HSE06 hybrid DFT run on ScGaAlP3 in C222 finished: energy of mixing ΔE_mix (reference states: Ga2AlP3 and Sc2AlP3, both in space group C222) = 43.70 meV atom⁻¹